1. VPd₂NiGe₂(001) slab in #115, 6.6 Å film: PBEsol work function 4.66 eV
2. In₃Ga₂Sn₂(100) slab in #12, 15.3 Å film: HSE06 (remark: doubtful) work function 3.97 eV
3. Ta₂NbP₃, (10-10) film, about 10 Å thick ({11-20} on the underlying hexagonal axes): HSE06 work function 4.04 eV
4. Mg2In3 in R-3m, (10-11) surface, 11.5 Å film: PBEsol work function 3.78 eV
5. RbK₂SnSb₃(010) slab in #8, 6.5 Å film: r2SCAN work function 3.08 eV
6. YGeBi in Cmcm, (001) surface, 12.4 Å film: PBEsol work function 3.86 eV
7. Mg₆Pt₂Ag(10-11) slab in #164, 10.8 Å film: r2SCAN work function 3.74 eV
8. Ti₃ZnN(10-10) slab in #194, 19.6 Å film: OFR2 work function 4.28 eV